First-principles data

Compound & Symmetry & System & Theory & Density of electronic states g(E) within roughly 0.2 eV on either side of the Fermi level [states/eV per atom] & Total energy per atom referenced to zero strain [meV per atom] & Uniaxial stress (tension positive) [GPa] \\
\hline
VCr$_{3}$B$_{2}$ & Fmm2 & uniaxial [001] strain of +1.6%, laterally clamped & r2SCAN+rVV10 & 0.742 & 3.932 & 8.291 \\